Calculated properties

HSE06+D3 run on ordered ZnTe0.5S0.5 (No. 160) finished: cell volume per atom = 23 Å³ per atom
DFT-r2SCAN run on Ce3Pt3Bi4 (I-43d) finished: cell volume per atom = 26 Å³ per atom
DFT-r2SCAN run on MgGaAlS4 (Pnma) finished: cell volume per atom = 19 Å³ per atom
r2SCAN+U run on Ni5O8 (R-3m) finished: cell volume per atom = 10 Å³ per atom